Computed values

We ran r²SCAN on monoclinic iron tetraphosphide (C2/c, #15) and found that its electron effective mass at 11° from the a axis is 0.84 m₀, its m$_{e}$* along b is 1.2 m₀ and its electron mass 11° off the ab-plane normal is 1.3 m₀.
We ran r²SCAN on monoclinic LiGaSi$_{2}$O$_{6}$ (P2$_{1}$/c, #14) and found that its electron effective mass m$_{e}$* at 3° to [101] is 0.44 m₀, its m$_{e}$* along b is 0.46 m₀ and its electron effective mass in a direction tilted 23 degrees from the c axis is 0.51 m₀.
We ran r2SCAN+rVV10 on rhombohedral TlLaSeS (R3m, #160) and found that its conduction-band effective mass parallel to the ab plane is 1.5 m₀ and its effective mass of electrons along the crystallographic c axis is 1.8 m₀.
When orthorhombic Rb$_{5}$Au$_{2}$OCl (Immm, #71) is calculated with r2SCAN+rVV10, the effective mass of electrons along the crystallographic a axis is 0.63 m₀, the m$_{e}$* along b is 0.77 m₀ and the effective mass of electrons along the crystallographic c axis is 1.5 m₀.
We ran r²SCAN on rhombohedral La$_{2}$YbSnO$_{6}$ (R$\bar{3}$, #148) and found that its conduction-band effective mass parallel to the ab plane is 0.59 m₀ and its effective mass of electrons along the crystallographic c axis is 0.40 m₀.
We ran r2SCAN+rVV10 on monoclinic Ba$_{4}$SbPCl$_{2}$ (P2/m, #10) and found that its m$_{e}$* (4° from a*) is 0.45 m₀, its m$_{e}$* along b is 0.47 m₀ and its electron effective mass in a direction tilted 4 degrees from the c axis is 0.51 m₀.
We ran r2SCAN+rVV10 on triclinic C$_{22}$H$_{38}$O$_{6}$ (P1, #1) and found that its m$_{e}$* (7° from a*) is 2.0 m₀ and its electron effective mass at 4° from the b axis is 11 m₀.
When K3EuSi2O7 (P63/mmc) is calculated with r²SCAN, the conduction-band effective mass parallel to the ab plane is 9.8 m₀ and the effective mass of electrons along the crystallographic c axis is 16 m₀.
When rhombohedral NiRhF$_{6}$ (R$\bar{3}$, #148) is calculated with r2SCAN+U, the conduction-band effective mass parallel to the ab plane is 15 m₀ and the effective mass of electrons along the crystallographic c axis is 9.2 m₀.
When Rb2SrZn2O4 (C2/m) is calculated with r²SCAN, the m$_{e}$* along b is 0.34 m₀, the electron effective mass at 10° from the a axis is 0.36 m₀ and the electron mass 10° off the ab-plane normal is 0.41 m₀.
We ran r²SCAN on orthorhombic CsMgInF$_{6}$ (Imma, #74) and found that its m$_{e}$* along b is 0.59 m₀, its effective mass of electrons along the crystallographic a axis is 0.66 m₀ and its effective mass of electrons along the crystallographic c axis is 0.69 m₀.
When tetragonal Li$_{2}$HgGeSe$_{4}$ (I$\bar{4}$2m, #121) is calculated with r2SCAN+rVV10, the conduction-band effective mass parallel to the ab plane is 0.16 m₀ and the effective mass of electrons along the crystallographic c axis is 0.23 m₀.
When orthorhombic Ba$_{2}$BeZrS$_{5}$ (Cmc2$_{1}$, #36) is calculated with r2SCAN+rVV10, the effective mass of electrons along the crystallographic a axis is 0.27 m₀, the effective mass of electrons along the crystallographic c axis is 1.0 m₀ and the m$_{e}$* along b is 2.6 m₀.
When AgIn5Te8 (C2) is calculated with r2SCAN+rVV10, the electron mass 2° off the ab-plane normal is 0.13 m₀, the electron effective mass at 2° from the a axis is 0.15 m₀ and the m$_{e}$* along b is 0.18 m₀.
When NaLi2IrCl8 (sodium lithium iridium chloride) (No. 2) is calculated with r2SCAN+rVV10, the electron effective mass m$_{e}$* at 21° to [1$\bar{1}$0] is 7.7 m₀, the electron effective mass in a direction tilted 12 degrees from the c axis is 13 m₀ and the electron effective mass m$_{e}$* at 21° to [11$\bar{1}$] is 38 m₀.
We ran r²SCAN on CaGa2Sb2O7 (R32) and found that its conduction-band effective mass parallel to the ab plane is 0.62 m₀.